DFT results

Task: estimate the r²SCAN result for Br_S in WC-type HfS (1 in 18).
Answer: substitutional energy 3.22 eV

Task: estimate the PET-OMat-S (machine-learned potential) result for Cd_Al (site 1 of 5) in MgLa2Al7 (No. 115) (1 in 28).
Answer: substitutional energy -0.10 eV

Q: What does HSE06 give for Co_Zr in Zr2Si (No. 140) (1 in 16) (remark: doubtful: it includes the strain energy of another functional's geometry)?
A: The substitutional energy is 2.33 eV.

Q: What does PBEsol give for Bi_Ge in Cu2GeTe3 (No. 9) (1 in 6)?
A: The substitutional energy is 0.45 eV.

Task: estimate the optB88-vdW result for N substituting for S in MoSTe (Pnma) (1 in 8) (remark: doubtful: it includes the strain energy of another functional's geometry).
Answer: substitutional energy 1.14 eV

Task: estimate the BEEF-vdW result for B substituting for C (next to 3 Mo and 3 Ti) in Ti5Mo3C2N2 (C2) (1 in 6).
Answer: substitutional energy 0.60 eV

Q: What does HSE06 give for Si substituting for Ge in Ca3PdAl3Ge2 (P31m) (1 in 6)?
A: The substitutional energy is 0.35 eV.

Q: What does r2SCAN+rVV10 give for P substituting for C (3-fold site) in Y2Cr2C3 (C2/m) (1 in 12)?
A: The substitutional energy is -0.69 eV.

Task: estimate the LDA result for Te_Br in Pb2As3O6Br (No. 11) (1 in 4) (remark: doubtful: it includes the strain energy of another functional's geometry).
Answer: substitutional energy 2.85 eV

Task: estimate the r²SCAN result for Sn_Zr in Zr2S (No. 194) (1 in 16).
Answer: substitutional energy 1.12 eV

Task: estimate the vdW-DF-cx result for Br_S (site 2 of 4) in Nb2MoVS8 (No. 187) (1 in 24) (remark: doubtful: it includes the strain energy of another functional's geometry).
Answer: substitutional energy 0.90 eV

Task: estimate the PBEsol result for Zn_Al in HfAlC2 (No. 123) (1 in 8).
Answer: substitutional energy 2.09 eV

Q: What does r2SCAN+SOC give for Ge_Sb in AuSnSb (No. 216) (1 in 8)?
A: The substitutional energy is 0.25 eV.

Task: estimate the LDA result for Mo_Sn in NaCl-type SnSe (1 in 16) (remark: doubtful).
Answer: substitutional energy 2.37 eV

Q: What does PET-MAD-S 1.6 (machine-learned potential) give for Au substituting for Ag in AgGa6Sn (P4/mmm) (1 in 4)?
A: The substitutional energy is -0.29 eV.

Q: What does MACE-MPA-0 (machine-learned potential) give for Sb_Sn in SnGeSe3 (No. 162) (1 in 6) (remark: doubtful: it includes the strain energy of another functional's geometry)?
A: The substitutional energy is 0.26 eV.